Formula  Case  Method  Remark  Result
Si(001)-(2×1):H  neutral C atom on Si's site, 2.36 nm² simulation cell  ωB97M-V//r2SCAN+rVV10  r2SCAN+rVV10 missed its lab check  E$_{seg}$(9→6), negative = favourable -0.04 eV
H-covered Si(001)-2×1, strained by −1.5% in its plane  neutral Sn atom on Si's site, 2.29 nm² cell  RPBE//r2SCAN+rVV10  r2SCAN+rVV10 missed its lab check  segregation energy from the ninth atomic layer to the sixth atomic layer (negative if favourable) -0.03 eV
H/Si(001)-(2×1) with ε∥ = −1.5%  neutral P atom on Si's site, 2.29 nm² simulation cell  r2SCAN+rVV10  this method missed its lab check  E$_{seg}$(9→6), negative = favourable 0.01 eV; segregation energy from the ninth atomic layer to the top atomic layer, with that site's H gone to the gas as ½ H2 (negative if favourable) -0.63 eV
clean strained-Si (001) surface (2×1, +1.5% in-plane strain)  neutral Sb atom on Si's site, 2.44 nm² simulation cell  HSE06-D3(BJ)//r2SCAN+rVV10  r2SCAN+rVV10 missed its lab check; its electronic state is in doubt  E$_{seg}$(9→6), negative = favourable -0.14 eV